First-principles data

With RPBE//rev-vdW-DF2, we obtain for SiIOC(CH3)(CHC(CH3)(O)) adsorbed on Co/Si-terminated CoSi(100) (remark: the same calculation in rev-vdW-DF2 missed its lab check; close to its periodic image, so may depend on the cell's size) a formation energy referenced to gas-phase CH4, H2O, SiH4, HI and H2 of 4.61 eV.
With RPBE//rev-vdW-DF2, we obtain for CH2NH2 adsorbed on Ir(111) (remark: the same calculation in rev-vdW-DF2 missed its lab check) an E_form (ref. CH4(g), NH3(g), H2(g)) of 0.82 eV.
Calculations on SiCl(CH3)2 on W(110) with rev-vdW-DF2 (remark: this method missed its lab check; some starts fell apart, so it may be short-lived) yield a formation energy relative to CH4(g), SiH4(g), HCl(g) and H2(g) of -2.04 eV.
With r²SCAN, we obtain for F on O's site in amorphous InGaZnO4 of low density (5.53 g/cm³) (at an O site originally bonded to Ga at 1.90 Å, In at 2.25 Å, In at 2.25 Å, In at 2.32 Å, Fermi level at the conduction band minimum, against ½F2 and ½O2) (remark: a learned potential made the glass; not checked against measurements; one site in one model; includes a lasting rearrangement of the glass; a lower form of another sort isn't counted) a defect formation energy E^f[X^q] for q = -1 of 1.05 eV.
With HSE, we obtain for fluorine interstitial (F_i) in a-In-Ga-Zn-O with In:Ga:Zn = 1:2:1 (at a site where it rests at charge -1 as a fluoride ion, with F bonded to Ga at 1.89 Å, Ga at 2.21 Å, Fermi level at the conduction band minimum, against ½F2) (remark: a learned potential made the glass; not checked against measurements; one site in one model) a defect formation energy E^f[X^q] for q = -1 of -3.47 eV.
Calculations on the CHCHCHCC/NiSi(111) adsorption system (Ni/Si-terminated, precovered with 13.0 Si atoms nm⁻²) (1.16 nm² cell) with RPBE//rev-vdW-DF2 (remark: the same calculation in rev-vdW-DF2 missed its lab check on clean surfaces) yield a formation energy relative to CH4(g) and H2(g) of 8.02 eV and a ΔΔE_ads vs. clean surface (positive = weaker binding) of 0.45 eV.
With optB88-vdW//rev-vdW-DF2, we obtain for CH3CH2CH2 on Cu(111) (remark: the same calculation in rev-vdW-DF2 missed its lab check) a formation energy relative to CH4(g) and H2(g) of 2.15 eV.
With RPBE//rev-vdW-DF2, we obtain for CC(O)CC(CF3)O* on Al-terminated θ-CuAl2(001) (remark: the same calculation in rev-vdW-DF2 missed its lab check; the surface itself rearranges) a formation energy relative to CH4(g), H2O(g), HF(g) and H2(g) of 9.48 eV.